DFT results

cobalt aluminide (Pm-3m), free-standing (111) slab, 1.87 nm thick,, atomic layers: 23, termination: Al on both faces; RPBE on rescaled PBEsol geometries; g(EF), electronic density of states per atom at the Fermi level: 0.421 states/(eV atom)
iridium (Fm-3m), free-standing (111) slab, 3.11 nm thick,, 14 atomic planes, ordered array of 7.8 H adatoms per nm² on the upper surface; PBEsol + non-self-consistent spin-orbit coupling on rescaled r2SCAN geometries; DOS(EF) normalised by the number of atoms in the conductor: 0.998 states/(eV atom)
trinickel silicide (Pm-3m), randomly distributed Ni vacancies, c = 5.8/100 per lattice site, or 8% relative to Ni sites only; LDA on PBEsol geometries; g(EF), electronic density of states per atom at the Fermi level: 0.44 states/(eV atom)
titanium carbide (Fm-3m), H randomly substituted for C, c = 5.8/100 per lattice site, or 12% relative to C sites only; PBEsol; g(EF), electronic density of states per atom at the Fermi level: 0.25 states/(eV atom)
tantalum nitride (P-6m2), O randomly substituted for N, c = 5.9/100 per lattice site, or 12% relative to N sites only; r2SCAN on PBEsol geometries; g(EF), electronic density of states per atom at the Fermi level: 0.16 states/(eV atom)
niobium (Im-3m), free-standing [110] nanowire (d = 0.45 nm), 4 atoms per period; r2SCAN (remark: magnetic here, unlike the bulk, perhaps spuriously; another spin state competes); g(EF), electronic density of states per atom at the Fermi level: 0.592 states/(eV atom)
hafnium nitride (Fm-3m), H randomly substituted for N, c = 2.9/100 per lattice site, or 6% relative to N sites only; LDA on PBEsol geometries; g(EF), electronic density of states per atom at the Fermi level: 0.31 states/(eV atom)
tantalum phosphide (I41md), free-standing [100] nanowire (d = 1.2 nm), 24 atoms/cell, cell formula Ta12P12; r2SCAN (remark: magnetic here, unlike the bulk, perhaps spuriously; functionals differ widely on its moments; not relaxed again in its lowest spin state; another spin state competes); g(EF), electronic density of states per atom at the Fermi level: 0.367 states/(eV atom)
titanium disilicide (Fddd), P randomly substituted for Si, c = 2.9/100 per lattice site, or 4% relative to Si sites only; r2SCAN on PBEsol geometries; g(EF), electronic density of states per atom at the Fermi level: 0.33 states/(eV atom)
Pt-Al compound PtAl (P213), free-standing (111) slab, 1.69 nm thick,, thickness: 24 atomic layers, surfaces: nonequivalent, top termination: Pt, cut 0.87 Å above the next Al layer; PBEsol on rescaled r2SCAN geometries; g(EF), electronic density of states per atom at the Fermi level: 0.281 states/(eV atom)
palladium silicide (P-62m), antisite mixing between the sublattices, chemical long-range order 0.50 on a scale from 0 for random to 1 for ordered; r2SCAN on PBEsol geometries (remark: the lattice partly rebuilt itself on relaxing; a cell changed shape, which a film might not allow); g(EF), electronic density of states per atom at the Fermi level: 0.31 states/(eV atom); ΔE per atom with respect to the ideal crystal: 0.199 eV/atom
Ni-Al compound Ni5Al3 (Cmmm), antisite mixing between the sublattices, chemical long-range order 0.00 on a scale from 0 for random to 1 for ordered; r2SCAN on PBEsol geometries (remark: a cell changed shape, which a film might not allow); g(EF), electronic density of states per atom at the Fermi level: 0.63 states/(eV atom); ΔE per atom with respect to the ideal crystal: 0.204 eV/atom
niobium disilicide (P6222), free-standing [2-1-10] nanowire (d = 0.84 nm), 18 atoms/cell, cell formula Nb6Si12; RPBE on rescaled r2SCAN geometries (remark: partly reconstructed from the ideal cut); g(EF), electronic density of states per atom at the Fermi level: 0.400 states/(eV atom)
Cu (Fm-3m), free-standing 1.99 nm diameter [110] nanowire, 69 atoms per repeat; PBEsol on rescaled r2SCAN geometries; g(EF), electronic density of states per atom at the Fermi level: 0.348 states/(eV atom)
ruthenium (P63/mmc), free-standing (0001) slab, 0.64 nm thick,, 3 atomic planes, ordered array of 7.9 H adatoms per nm² on the upper surface; r2SCAN; DOS(EF) normalised by the number of atoms in the conductor: 0.925 states/(eV atom)
tungsten carbide (P-6m2), Cl randomly substituted for C, c = 11.8/100 per lattice site, or 24% relative to C sites only; LDA on PBEsol geometries; g(EF), electronic density of states per atom at the Fermi level: 0.39 states/(eV atom)
Al3Nb (I4/mmm), randomly placed Al atoms on Nb sites, D022 structure, 3.1 per 100 lattice sites, or 12% of the Nb sites; LDA on PBEsol geometries; g(EF), electronic density of states per atom at the Fermi level: 0.24 states/(eV atom)
molybdenum (Im-3m), N atoms randomly occupying interstitial sites, 12.0 defects per 100 lattice sites; PBEsol; g(EF), electronic density of states per atom at the Fermi level: 0.70 states/(eV atom)
MoSi2 (I4/mmm), free-standing 0.78 nm thick (001) film, 6 atomic layers, both faces Si-terminated and cut 1.29 Å above the next Mo layer, with 9.7 N atoms/nm² adsorbed in an ordered layer on the top face; PBEsol on rescaled r2SCAN geometries; DOS(EF) normalised by the number of atoms in the conductor: 0.582 states/(eV atom)
rhodium aluminide (Pm-3m), Rh randomly substituted for Al, c = 6.1/100 per lattice site, or 12% relative to Al sites only; LDA on PBEsol geometries; g(EF), electronic density of states per atom at the Fermi level: 0.54 states/(eV atom)
trimolybdenum silicide (Pm-3n), free-standing [100] nanowire (d = 0.48 nm), 6 atoms/cell, cell formula Mo4Si2; r2SCAN; N(EF) (with broadening, EF within the gap): 0.0067 states/(eV atom)
Ta36Al54N10 as a non-crystalline solid, quenched from the melt; PBEsol (remark: a learned potential made the glass); electronic DOS N(εF) per atom: 0.46 states/(eV atom)
W (Im-3m), randomly placed Si atoms on W sites, 6.0 per 100 lattice sites; LDA on PBEsol geometries; g(EF), electronic density of states per atom at the Fermi level: 0.43 states/(eV atom)
osmium (P63/mmc), free-standing (11-20) slab, 0.69 nm thick,, thickness of 5 atomic planes; r2SCAN; g(EF), electronic density of states per atom at the Fermi level: 1.24 states/(eV atom)
ruthenium aluminide (Pm-3m), free-standing (100) slab, 1.94 nm thick,, atomic layers: 13, termination: Al on both faces; r2SCAN; g(EF), electronic density of states per atom at the Fermi level: 0.590 states/(eV atom)
Mo2N (I41/amd), randomly placed Al atoms on Mo sites, 3.1 per 100 lattice sites, or 5% of the Mo sites; PBEsol (remark: the perfect host distorts too; even the perfect host changes shape in PBEsol, so it may not keep this structure); g(EF), electronic density of states per atom at the Fermi level: 0.57 states/(eV atom)
cobalt (Fm-3m), free-standing (111) slab, 0.8 nm thick,, thickness of 4 atomic planes; r2SCAN on rescaled PBEsol geometries (remark: a lower magnetic state may have been missed); g(EF), electronic density of states per atom at the Fermi level: 0.705 states/(eV atom)
nickel monoaluminide (Pm-3m), free-standing [110] nanowire (d = 1.46 nm), 58 atoms/cell, cell formula Al29Ni29; PBEsol on rescaled r2SCAN geometries (remark: a slightly lower magnetic state may exist); g(EF), electronic density of states per atom at the Fermi level: 0.548 states/(eV atom)
cobalt disilicide (Fm-3m), free-standing (111) slab, 1.84 nm thick,, atomic layers: 18, termination: Si on Co (both surfaces), as-cut outer layer spacing: 0.77 Å; PBEsol on rescaled r2SCAN geometries; g(EF), electronic density of states per atom at the Fermi level: 0.520 states/(eV atom)
aluminum (Fm-3m), O atoms randomly occupying interstitial sites, 12.0 defects per 100 lattice sites; PBEsol; g(EF), electronic density of states per atom at the Fermi level: 0.35 states/(eV atom)
NbAs (I41md), free-standing 1.77 nm thick (001) film, 12 atomic layers, unlike faces with the top one Nb-terminated, with 8.3 O atoms/nm² adsorbed in an ordered layer on the top face; PBEsol + non-self-consistent spin-orbit coupling on rescaled r2SCAN geometries; DOS(EF) normalised by the number of atoms in the conductor: 0.240 states/(eV atom)
molybdenum phosphide (P-6m2), free-standing (0001) slab, 1.11 nm thick,, 7-atomic-layer slab, Mo termination on both surfaces, ordered H overlayer adsorbed on the upper one at a coverage of 5.5 atoms/nm²; r2SCAN; DOS(EF) normalised by the number of atoms in the conductor: 0.704 states/(eV atom)